Task: estimate the one-shot HSE06 on r2SCAN+rVV10 orbitals and geometries result for a free-standing (101) film of 8 cation layers cut from non-polar orthorhombic (Pbcn) HfO2 (indexed on a 4.9 × 5.7 × 5.2 Å cell, with 2 H2O taken up on each face per 41 Å² cell) (remark: not checked against measurements).
Answer: energy with respect to the bulk monoclinic (P21/c) phase and isolated H2O at 0 K 175.0 meV per cation and energy of the uncleaved crystal above the bulk monoclinic phase (space group P21/c) 65.4 meV per cation

Q: What does DFT-HSE06 give for a carbon–lithium defect pair (C_O–Li_i) in α-quartz silicon dioxide (μ_tot(q = +1) = 2 μB, μ_tot(q = 0) = 1 μB, q = 0 in a metastable atomic configuration) (remark: the pair isn't bound at some charges)?
A: The trap level E_t − E_v (+/0) is 3.43 eV and the trap depth E_c − E_t (+/0) is 4.39 eV.